{"formula": "clean diamond C(100)(2×1), symmetric-dimer reconstruction", "case": "C atom (bonded to H and 2 C, and to C of the surface) of intact adsorbed acetylacetone (enol), adsorbate coverage of 0.99 per nm²", "xc": "HSE06 ΔSCF on r2SCAN+rVV10 geometries", "remark": "at best metastable, as a reacted form is lower", "C 1s core ionization energy (relative to the vacuum level of the surface with no adsorbate, calibrated using one experimental peak) [eV]": 290.35, "XPS chemical shift of C 1s from the substrate component [eV]": -0.65}
{"formula": "Al8Mo3", "sg": "C2/m", "case": "interstitial C next to a vacancy of Mo, vacancy on the 4i Mo site, in a hole beside the vacant site, cell with β = 101°", "xc": "PBEsol + defect scattering theory", "remark": "not checked against measurements; only the initial slope, as a whole at.% may add far less; may not be converged with the cell's size", "Δρ_0,avg/c in the dilute limit [μΩ cm per at.%]": 11300}
{"formula": "bare Rh(100) following iodine adsorption, 3.5 × 10¹⁴ cm⁻² I added", "case": "reaction 1/2 I2(g) → I(surface), periodic surface cell, 1.15 nm² in area", "xc": "r2SCAN+rVV10", "remark": "this method missed its lab check; its electronic state is in doubt; r2SCAN+rVV10's magnetism here may be an artefact", "coverage-averaged reaction energy, 0 → this coverage [eV]": -3.00, "mean energy change of the reaction on going from 0.9 nm⁻² to this coverage [eV]": -2.98}
{"formula": "amorphous indium-zinc oxide (1:5 In:Zn)", "case": "O atom (bonded to 1 In and 3 Zn; 3.47 Å from the defect) at two interstitial H from a split H2 (charge 0; as one H on metal and a hydroxyl; the metals nearest to either H are Zn at 1.7 Å, Zn at 1.7 Å, Zn at 2.3 Å, Zn at 2.4 Å and Zn at 2.6 Å)", "xc": "HSE06 on r2SCAN geometries", "remark": "such values missed their lab check; a learned potential made the glass", "C_Q (e²qQ/h) of ¹⁷O [MHz]": -2.77}
{"formula": "hydroxylated (0001) surface of α-Al2O3 at a bridging OH coverage of 15.3 nm⁻²", "case": "gain peak (mostly the O-H stretch of weakly hydrogen-bonded OH bonded to two Al) in the infrared difference spectrum (after less before, reacting groups only, field normal to the surface, 20 cm-1 line width) of the step O-H* + SiPh(OMe)3 → O-SiPh(OMe)2* + MeOH, computational cell 1.4 nm² in area", "xc": "r2SCAN+rVV10", "remark": "such values missed their lab check in r2SCAN+rVV10; the product may have lower forms", "harmonic vibrational wavenumber ν̃ [cm^-1]": 3792}
{"formula": "cubic trinickel silicide", "sg": "Pm-3m", "case": "Zr_Ni defect, chemical potentials bounded by the elemental phases or spontaneous vacancy formation, competing compounds not considered", "xc": "RPBE on r2SCAN geometries", "remark": "not checked against measurements", "Zr impurity formation energy in the Ni-rich limit, referenced to bulk Zr [eV]": 0.77, "Zr impurity formation energy in the Si-rich limit, referenced to bulk Zr [eV]": 0.20}
{"formula": "amorphous gallium-zinc oxide (1:1 Ga:Zn)", "case": "Ga atom (with a share of the trapped electrons; neighbours O at 1.82, 1.90 and 2.00 Å; nearest metal Zn at 2.39 Å; 1.39 Å from the defect) at an O vacancy (charge 0; the missing O was bonded to 2 Ga and 1 Zn; nearest metals Ga at 1.4 Å, Zn at 1.8 Å, Ga at 2.0 Å, Zn at 3.1 Å and Zn at 3.2 Å)", "xc": "r²SCAN", "remark": "such values missed their lab check; a learned potential made the glass", "C_Q(⁷¹Ga) [MHz]": -33.1, "EFG tensor asymmetry": 0.47}
{"formula": "rearranged form of fluorinated monoclinic HfO2(-111), with F, after adsorbing 0.8 HF per nm²", "case": "reaction HF(g) → HF(surface, split or whole), 1.31 nm² cell", "xc": "rev-vdW-DF2//r2SCAN+rVV10", "remark": "not checked against measurements; a rebuilt layer, which a real surface needn't reach", "coverage-averaged reaction energy, 0 → this coverage [eV]": -0.94}
{"formula": "Si44O66 model of amorphous SiOₓ with x = 1.5", "case": "reaction Si-O + HCl → Si-Cl + H-O of one molecule with one Si-O bond, clean site, no molecule yet, reactive Si–O bond of 1.63 Å, one chosen for a low product, attacked Si bound to 4 O, leaving O bound to 2 Si, angle 153° to the bond", "xc": "r2SCAN+rVV10", "remark": "the glass is a bond-switching model", "net Bader charge of the silicon atom under attack [e]": 3.27, "q_Bader(leaving O) [e]": -1.64}
{"formula": "amorphous SiOCN with 11% H (modelled as Si40O40N18C10H14)", "case": "reaction Si-C + HBr → Si-Br + H-C of one molecule with one Si-C bond, lowest found in a search over such bonds", "xc": "r2SCAN on r2SCAN+rVV10 geometries", "remark": "the same calculation in r2SCAN+rVV10 missed its lab check on reaction energies; the glass is a bond-switching model", "E(product) − E(empty glass) − E(free molecule) [eV]": -2.35}
{"formula": "hexagonal lanthanum oxide", "sg": "P-3m1", "case": "C_La defect, total magnetization (μB): 0 for q = -1, 1 for q = -2, metastable minimum for q = -1", "xc": "DD-r2SCAN", "remark": "it has rearranged away from the named sites; one charge is never the lowest (negative U); the same atoms are lower as another defect; the host also self-traps holes; such barriers missed their lab check, and real ones can be far lower", "hole capture barrier E_b (classical, CCD, initial charge state q = -2) [eV]": 2.21, "activation barrier for capture of a hole at charge -2, Marcus model [eV]": 2.31}
{"formula": "adsorbed AlClF2 on the Al-terminated ZrAl3(110) slab in the D0₂₃ structure", "xc": "RPBE//rev-vdW-DF2", "remark": "the same calculation in rev-vdW-DF2 missed its lab check on binding energies", "harmonic Gibbs free energy of adsorption at 10 Pa and 200 °C [eV]": -0.36, "harmonic Gibbs free energy of adsorption at 10 Pa and 300 °C [eV]": -0.10, "harmonic Gibbs free energy of adsorption at 10 Pa and 400 °C [eV]": 0.16}
{"formula": "hexagonal tantalum nitride", "sg": "P-6m2", "case": "freestanding [0001]-oriented nanowire, 1.34 nm in diameter,, Ta19N19 per period, 38 atoms in total", "xc": "r²SCAN", "remark": "a lower magnetic state may have been missed; magnetic here, unlike the bulk, perhaps spuriously", "maximum magnetic moment per atomic site [μ_B]": 0.58, "lowest signed atom-resolved magnetic moment (positive along the largest moment) [μ_B]": -0.49, "summed site magnetic moments Σm_i per 38-atom cell [μ_B]": 0.29}
{"formula": "layered hexagonal (held flat) AlN with Zr on 6.25% of the cation sites and compensating vacancies on 2.08% of the cation sites", "case": "clamped to the wurtzite phase's (0001) plane at +1% biaxial strain, one quasi-random Al44Zr3N48 cell", "xc": "r2SCAN+rVV10", "average AIM (Bader) charge of Al [e]": 2.53, "average AIM (Bader) charge of Zr [e]": 2.32, "average AIM (Bader) charge of N [e]": -2.46}
{"formula": "Ti on W's site in free-standing monolayer WSe2 (2H) under 2% biaxial tension", "xc": "rev-vdW-DF2", "remark": "such values missed their lab check", "trap level E_t − E_v (+/0) [eV]": -0.19, "trap depth E_c − E_t (+/0) [eV]": 1.56, "ε(+1/0) − E_vac [eV]": -5.59, "trap level E_t − E_v (0/-) [eV]": 0.55, "trap depth E_c − E_t (0/-) [eV]": 0.81, "ε(0/-1) − E_vac [eV]": -4.85}
{"formula": "amorphous form of InGaZnO4", "case": "O atom (bonded to 1 In, 1 Ga and 2 Zn; 2.68 Å from the defect) at an O vacancy with one H 2.1 Å away (charge -1; as H on metal; the missing O was bonded to 1 Ga and 2 Zn; the metals nearest to the vacant site are Zn at 1.4 Å, Ga at 1.6 Å, Zn at 2.8 Å, Zn at 3.4 Å and Zn at 3.6 Å)", "xc": "LAK on r2SCAN geometries", "remark": "such values missed their lab check; a learned potential made the glass; metals trap two of the electrons, and in HSE06 such forms are almost never as stable as charge +1", "C_Q (e²qQ/h) of ¹⁷O [MHz]": 4.04}